Pca21-phase Hf0.5Zr0.5O2 doped with 6.25% Gd and 6.25% Sc (cation-site basis) and containing 3.12% compensating O vacancies (O-site basis), stress-free, one quasi-random Hf14Zr14Gd2Sc2O62 cell, lowest unconstrained path found for polarization reversal in 32 formula units by r²SCAN+rVV10 (remark: not checked against measurements; the polar phase is strongly distorted) -> switching barrier 36.4 meV per formula unit
clean (111) surface of platinum, reaction MoCl5 → MoCl4* + Cl* at a full inhibitor layer of acetylacetone (enol) (bound by Hacac → C5H7O2* + ½ H2; 2.4 per nm²), less one molecule per cell,, 1.67 nm² cell by r²SCAN+rVV10 -> Bader charge of the reacting Mo atom at the transition state 1.70 e, Bader charge of the reacting Cl atom at the transition state -0.38 e
tetragonal (P42/nmc) HfO2 with Al on 12.5% of the cation sites and Ta on 12.5% of the cation sites, stress-free, one quasi-random Hf24Al4Ta4O64 cell by r²SCAN+rVV10 (remark: the tetragonal cell is distorted, and is tetragonal only on average) -> effective coordination number of Al 4.5, mean bond length of Al 1.856 Å, effective coordination number of Hf 6.3, mean bond length of Hf 2.109 Å, effective coordination number of Ta 6.0, mean bond length of Ta 2.012 Å
chlorine substituting for oxygen in amorphous InGaZnO4, at an O site originally bonded to Ga at 1.93 Å, Zn at 1.95 Å, Ga at 1.97 Å by HISS (remark: a learned potential made the glass; not checked against measurements; one site in one model; includes a lasting rearrangement of the glass) -> transition level below conduction band (+1/-1) -0.69 eV
pristine ruthenium (0001) substrate, C atom (in C4O4W; bonded to O and W; one of 2 alike) of the adsorbed product of the step W(CO)5* → W(CO)4* + CO* (earlier: W(CO)6 dissociates at its bond to CO), coverage 0.99 per nm² by r²SCAN ΔSCF on r²SCAN+rVV10 geometries (remark: its lab check passed, but had no case like this; the product may have lower forms) -> core-level C 1s binding energy (from the Fermi level, calibrated to one measured line) 285.72 eV
the gas-phase dissociative electron attachment e⁻ + AlMe(OtBu) → Al(OtBu) + CH3⁻ by B2GP-PLYP-D3(BJ)//ωB97X-D3(BJ) (remark: not checked against measurements) -> thermochemical threshold energy at 0 K 1.38 eV
Be/Ge co-substituted wurtzite AlN with cation-site fractions of 25% Be and 25% Ge, stress-free, one quasi-random Al24Be12Ge12N48 cell by DFT-HSE06 -> longitudinal sound speed along c at open circuit 10.10 km/s
Ca/Zr co-substituted wurtzite AlN with cation-site fractions of 8.33% Ca and 8.33% Zr, (0001) film at +2% biaxial strain, one quasi-random Al40Ca4Zr4N48 cell, single domain by DFT-PBEsol (remark: the same calculation in r2SCAN+rVV10 missed its lab check) -> piezoelectric constant d33,f of a clamped film (along its normal) 11.05 pm/V
a-SiO2 with 4.1 OH/nm², etch step (*O)SiF3 + CF2(g) → SiF3-CF2-*O (CF2 inserting into the Si-O back bond; once the site has reacted with 2 HF), at a site where one Si atom starts bonded to F at 1.56, F at 1.57, F at 1.57, O at 1.60 Å, 1.45 nm² cell by rev-vdW-DF2//r²SCAN+rVV10 (remark: not checked against measurements; one patch of a glass that a learned potential made; one site of one small amorphous model; the surface is metastable, as it has a lower form) -> adsorption energy before reaction (negative if bound) -0.37 eV, reaction energy (from the separated reactants to the product) -0.86 eV, reaction energy (from the separated reactants to the product, at the best site found) -0.94 eV
amorphous InGaZnO_x (In/Ga/Zn molar ratio 1/3/6), Zn atom (bonded to 4 O; 2.48 Å from the defect) at an O vacancy (charge +2; the missing O was bonded to 1 Ga and 2 Zn; nearest metals Zn at 1.9 Å, Ga at 2.4 Å, Zn at 2.5 Å, Ga at 2.8 Å and Zn at 3.6 Å) by DFT-r2SCAN (remark: not checked against measurements; a learned potential made the glass; without the cell's charged background, about 0.2 eV higher per unit of positive charge; with the core hole its sign may differ) -> initial-state Zn 1s binding-energy shift (relative to its element's mean in the defect-free film) 0.35 eV, initial-state Zn 1s binding-energy shift (relative to the same atom without the defect) 0.36 eV
tetragonal (P42/nmc) HfO2 with Al on 12.5% of the cation sites and compensating vacancies on 3.12% of the O sites, clamped to the polar phase's (111) plane at +2% biaxial strain, in its own lowest orientation, one quasi-random Hf28Al4O62 cell by DFT-r2SCAN (remark: the same calculation in r2SCAN+rVV10 missed its lab check; the tetragonal cell is distorted, and is tetragonal only on average) -> mean static permittivity (at fixed strain) 26.7, static permittivity normal to the film (at fixed strain, with its fourfold axis at about 55° to the film's normal) 24.3, lowest principal static permittivity (at fixed strain) 18.2, middle principal static permittivity (at fixed strain) 27.7, highest principal static permittivity (at fixed strain) 34.2
pristine (110) facet of Mo, ordered monolayer of the carboxylic acid C12H24O2 (R-COOH → RCOO* + ½ H2, R = undecyl), 4.77 molecules per nm², 1 per cell by rev-vdW-DF2 (remark: not checked against measurements; a carboxylate has bent over, and binds through its carbon too) -> reaction energy per molecule (from the uncoated surface and the gas, negative if favourable) -3.16 eV, reaction energy per area (from the uncoated surface and the gas, negative if favourable) -15.0 eV/nm²
cubic BN (boron nitride) (F-43m, #216), O in an interstitial position, neutral, 1e20 defects/cm³ by PBEsol (partly with r²SCAN force constants) + T-matrix and Boltzmann transport (remark: the same calculation in r2SCAN missed its lab check; from a small supercell, whose images affect the defect strongly) -> reduction of the lattice thermal conductivity at 300 K 51 %, added thermal resistivity at 300 K 1.2 m K/kW
PtAl2 (Fm-3m), interstitial N, under 1 bar each of NH3 and H2, if no compound forms by DFT-r2SCAN (remark: not checked against measurements; a lower, broken-up form of the interstitial isn't counted) -> log10 of the solubility in N atoms per host atom (100 °C) -23.5, log10 of the solubility in N atoms per host atom (400 °C) -12.2, log10 of the solubility in N atoms per host atom (800 °C) -6.8
Cl-covered Cu(110) at a coverage of 1.4 Cl atoms/nm², starting from the clean surface, 0.72 nm² cell by RPBE//r²SCAN+rVV10 (remark: r2SCAN+rVV10 missed its lab check on level shifts) -> work function 4.78 eV, change in work function from the unmodified surface 0.48 eV
neutral Na atom interacting with a neutral K atom in vacuum, lowest electronic state found, classical scattering by the repulsive part of the potential, by centre-of-mass energy by scalar-relativistic MP2 (remark: not checked against measurements) -> momentum-transfer cross section (at 100 eV) 2.94 Å², momentum-transfer cross section (at 300 eV) 1.49 Å², momentum-transfer cross section (at 1000 eV) 0.683 Å², momentum-transfer cross section (at 3000 eV) 0.277 Å²
first transition state in the aqueous cleavage of the Si-C bond of SiF3-CH3 (a cluster model of a low-k organosilicate) by HF, 3 further explicit waters, etchant at 1 mol/L, associative path; at this point: Si-F forms and 2 H transfers by B3LYP-D4/C-PCM -> Si-C distance (bond to the leaving group) 1.833 Å, magnitude of the imaginary frequency 162 cm-1, Si-F distance (forming bond) 2.310 Å, angle between the forming bond and the bond to the leaving group 81 degrees
gas-phase reaction Rh(tfac)3 + H2 → RhH(tfac)2 + Htfac, tfac: trifluoroacetylacetonato by ωB97M-V//PBE0-D3(BJ) (remark: not checked against measurements) -> reaction enthalpy at 298 K 65.8 kJ/mol, Gibbs energy of reaction at 298 K and 1 bar 40 kJ/mol, Gibbs energy of reaction at 500 K and 1 bar 21 kJ/mol, Gibbs energy of reaction at 700 K and 1 bar 3 kJ/mol
amorphous InGaZnO_x (In/Ga/Zn molar ratio 4/1/1), O atom (bonded to 2 In and 1 Ga; 2.68 Å from the defect) at an O vacancy holding one H (charge -1; as H on metal; the missing O was bonded to 1 In and 2 Ga; nearest metals Zn at 1.7 Å, In at 1.8 Å, In at 2.3 Å, In at 2.4 Å and Ga at 3.5 Å) by DFT-r2SCAN (remark: not checked against measurements; a learned potential made the glass; metals trap two of the electrons, and in HSE06 such forms are almost never as stable as charge +1; without the cell's charged background, about 0.2 eV higher per unit of positive charge; with the core hole its sign may differ) -> initial-state O 1s binding-energy shift (relative to its element's mean in the defect-free film) -0.55 eV, initial-state O 1s binding-energy shift (relative to the same atom without the defect) -0.21 eV
dissociative electron attachment to gas-phase Lu(OH)3 forming OH⁻ and Lu(OH)2 by PBE0-D3(BJ)//ωB97X-D3(BJ) (remark: not checked against measurements) -> thermochemical threshold energy at 0 K 3.35 eV
non-crystalline Ga-Zn oxide of metal composition Ga:Zn = 1:1, Zn atom (bonded to 5 O; 3.71 Å from the defect) at interstitial H (charge -1; as a hydroxyl; nearest metals Ga at 2.4 Å, Ga at 2.5 Å, Zn at 2.5 Å, Ga at 2.7 Å and Ga at 2.9 Å) by DFT-r2SCAN (remark: such values missed their lab check; a learned potential made the glass; metals trap two of the electrons, and in HSE06 such forms are almost never as stable as charge +1; includes a lasting rearrangement of the glass) -> quadrupole coupling C_Q of ⁶⁷Zn 13.3 MHz, field-gradient asymmetry η 0.79
m-hafnium oxide, C incorporated on the O sublattice, threefold O site, charge -2, no free-carrier scattering, 1e20 defects/cm³, 300 K, relaxation-time approximation by HSE06 (partly with r²SCAN force constants) + T-matrix and Boltzmann transport (remark: the same calculation in r2SCAN missed its lab check on dopants that give free carriers; the defect's scattering is probably a little low; the host's anharmonic force constants fit less well than usual) -> phonon frequency (below which 50% of the heat is carried) 2.1 THz, phonon mean free path (below which 50% of the heat is carried) 37 nm
reactant complex of the gas-phase ligand exchange Cu(dmap)2 + SiH2Cl2 → Cu(dmap)Cl + SiH2ClOCH(CH2N(CH3)2)(CH3), doublet; dmap: 1-dimethylamino-2-propoxide by ωB97X-D3(BJ) -> entropy at 298 K and 1 bar relative to the separated reactants -185.3 J/(mol K), total Hirshfeld charge on the first reactant's atoms 0.33 e, net spin population on the first reactant's atoms 0.99
Pd5CdAs (P4/mmm), r2SCAN structure by DFT-HSE06 -> product ρλ of resistivity and mean free path (constant mean free path, along a) 17.1 ×10⁻¹⁶ Ω m², product ρλ of resistivity and mean free path (constant mean free path, along c) 13.9 ×10⁻¹⁶ Ω m², product ρλ of resistivity and mean free path (constant mean free path, from the conductivity's mean over directions) 15.9 ×10⁻¹⁶ Ω m²
Ti(CH3NCH2)(N(CH3)2)Cl2 on Al-terminated Al3Ti(110) by rev-vdW-DF2 -> shortest bond from adsorbate Ti to surface Ti 2.82 Å, shortest bond from adsorbate Ti to surface Al 2.85 Å, shortest bond from adsorbate C to surface Al 2.08 Å, shortest bond from adsorbate N to surface Al 1.97 Å, shortest bond from adsorbate Cl to surface Al 2.41 Å, longest Ti-N bond length within the adsorbate 2.30 Å
dissociation of adsorbed AlH2(CH3) into AlH(CH3)* and H* on Al-terminated θ-CuAl2(001) by harmonic transition-state theory on RPBE//rev-vdW-DF2 -> log10 of the forward rate constant in s⁻¹ (200 °C) 10.0, log10 of the forward rate constant in s⁻¹ (300 °C) 10.6, log10 of the forward rate constant in s⁻¹ (400 °C) 11.0, log10 of the backward rate constant in s⁻¹ (300 °C, per site at unit coverages) 11.6, log10 of the reaction probability per collision from the gas (300 °C) 0.0
dissociation step Mo(PF3)2(a) → Mo(PF3)(a) + PF3(a) on the Si-terminated (10-11) slab of hexagonal MoSi2 by harmonic transition-state theory on optB88-vdW//rev-vdW-DF2 (remark: the same calculation in rev-vdW-DF2 missed its lab check on barriers; only an estimate, as no saddle converged) -> log10 of the forward rate constant in s⁻¹ (200 °C) -0.2, log10 of the forward rate constant in s⁻¹ (300 °C) 2.2, log10 of the forward rate constant in s⁻¹ (400 °C) 3.9, log10 of the backward rate constant in s⁻¹ (300 °C, per site at unit coverages) 6.5
gas-phase reaction Te(OiPr)2 + NH3 → Te(NH2)(OiPr) + iPrOH by transition-state theory on PBE0-D3(BJ) (remark: not checked against measurements; the barrier from the reactants' complex may be much higher) -> log10 of the rate per molecule in s⁻¹ under 100 Pa of the co-reactant (200 °C) -5.6, log10 of the rate per molecule in s⁻¹ under 100 Pa of the co-reactant (300 °C) -4.2, log10 of the rate per molecule in s⁻¹ under 100 Pa of the co-reactant (400 °C) -3.3
CO/NiSi(111) adsorption system (Ni/Si-terminated, precovered with 13.0 Si atoms nm⁻²), 1.16 nm² cell by rev-vdW-DF2 -> shortest bond from adsorbate C to surface Si 1.95 Å, C-O bond length within the adsorbate 1.21 Å
Al in place of one Rh atom 4.5 Å below the stepped Rh(211) surface by rev-vdW-DF2 -> height of Al above the clean surface's top atoms -4.55 Å, displacement of Al from the lattice site 0.01 Å, distance from Al to the nearest Rh 2.66 Å, Bader charge of Al 1.95 e, largest displacement of a host atom 0.02 Å
cubic W (tungsten) (Im-3m, #229), substitutional Pd on the W site at the 1/2⟨111⟩ edge dislocation, Burgers vector 1/2⟨111⟩, line along ⟨112⟩, glide plane (110), one defect per 7.7 Å of line by r²SCAN on PBEsol geometries (remark: this method missed its lab check) -> binding energy to the dislocation (positive if they attract) 1.43 eV
single Rh atom on Se-deficient freestanding monolayer 1T-PtSe2, one Se atom removed from the top surface by RPBE on r²SCAN+rVV10 geometries (remark: not checked against measurements; from below, a trap on the path costs more to leave) -> barrier to pass through the sheet from where it lands (from above) 2.10 eV, barrier to pass through the sheet from where it lands (from below) 1.22 eV